{"compound": "the gas-phase abstraction Ru(CH2CHCHCH2)(PhEt) + Cl → Ru(cyclo[C(CHCH3)CHCHCHCHCH])(CH2CHCHCH2) + HCl", "system": "PhEt: ethylbenzene", "method": "PBE0-D3(BJ)//ωB97X-D3(BJ)", "remark": "the same calculation in ωB97M-V missed its lab check on transition metals' reaction enthalpies", "heat of reaction ΔH at 298 K [kJ mol⁻¹]": -65.0}
{"compound": "α-cristobalite SiO2(101) slab with a surface Cl density of 4.9 atoms/nm²", "system": "surface Cl atom (bonded to O of the adsorbate; 0.3 Å above the adsorbate-free surface's top heavy atom) beside reacted atomic O (turned into ClO (with Cl from the slab, on Si)), adsorbed at a surface density of 0.61 × 10¹⁴ per cm²", "method": "PBEsol ΔSCF on r2SCAN+rVV10 geometries", "remark": "its lab check passed, but had no case like this; other products may be lower; less sure, as electrons probably drifted into a level that the hole pulls down", "Cl 2p3/2 XPS peak position on a binding-energy scale zeroed at the adsorbate-free surface's vacuum level and calibrated with one measured line [eV]": 207.00}
{"compound": "bare TiSi2 (001) substrate (C54 phase)", "system": "surface Ti atom (bonded to 8 Si, and to Cl and Ta of the adsorbate; level with the adsorbate-free surface's top heavy atom; one of 2 alike) beside reacted TaCl5 (split into Cl4Ta (on Si and Ti) and Cl (on Ti)), adsorbed at a surface density of 0.64 × 10¹⁴ per cm²", "method": "r2SCAN+rVV10", "remark": "the thin slab distorts; the surface is metastable, as it has a lower form; other products may be lower", "minimum Ti–Si bond length [Å]": 2.57, "longest Ti-Si bond distance [Å]": 2.87, "interatomic distance of the Ti-Cl bond (substrate to adsorbate) [Å]": 2.43, "interatomic distance of the Ti-Ta bond (substrate to adsorbate) [Å]": 3.08}
{"compound": "gas-phase reaction Al(nPr)3 → AlH(nPr)2 + propene", "method": "CCSD(T)//PBE0-D3(BJ)", "remark": "not checked against measurements", "heat of reaction at 298 K (ΔH, negative if exothermic) [kJ mol⁻¹]": 108.8}